DFT results

- α-cristobalite SiO2(101) with 4.9 single silanols per nm², C atom (in C9H17N2O3Zr; bonded to 2 H, N and O) of the adsorbed product of the step O-Zr(C5H5)(NMe2)2* + O3 → O-Zr(C5H5)(NMe2)(NMeCH2-OOOH)* (earlier: ZrCp(NMe2)3 binds at O-H and loses NMe2 as HNMe2), coverage 0.61 per nm²: r2SCAN on r2SCAN+rVV10 geometries (remark: the product may have lower forms) ground-state Bader charge of C 0.82 e, atoms-in-molecules (AIM) charge on C with the core vacancy present and its charge counted -0.31 e, number of electrons gained by the adsorbate on core-hole formation from Bader analysis, which overestimates the charge transfer 0.09